Calculated properties

Crystal & Space group & System & Method & Result & expt. \\
\hline
hexagonal Co5Pd & No. 187 & - & LDA & density of states within about 0.2 eV of the Fermi energy 0.867 states/eV per atom; spin polarisation in the vicinity of the Fermi level -52.80 %; maximum site-projected spin moment 1.641 μB & - \\
trigonal ordered In0.5Ga0.5P & No. 156 & +1.6% (0001) biaxial strain, out-of-plane dimension fixed & GW (G0W0 from PBE) & theoretical VBM–CBM gap 1.06 eV & unstrained In0.5Ga0.5P (phase not stated): band gap = 1.8 eV \\
trigonal Ni7Ge2Si2 & No. 156 & - & r2SCAN & atomic volume 11.7 A^3/atom & - \\
NbRu & P4/mmm & - & r2SCAN & density of states within about 0.2 eV of the Fermi energy 1.115 states/eV per atom; avg. Fermi velocity v_F 4.797 10⁵ m/s; Voigt–Reuss–Hill shear modulus 60.31 GPa; Young's modulus E in the Hill approximation 167.5 GPa; stiffness matrix element C11 346.9 GPa; stiffness matrix element C12 205.5 GPa & - \\